Formula & Space group & System & Method & E_form [eV] \\
\hline
Al2NiTi & P4/mmm & neutral Ti antisite on the Ni site, vs. pure elements, 32 atoms/cell & r²SCAN & 2.08 \\
Fe4Ti3Zr & P4/mmm & neutral Fe antisite on the Ti site (site 3 of 3), vs. pure elements, 32 atoms/cell & PET-OMat-S (machine-learned potential) & 1.42 \\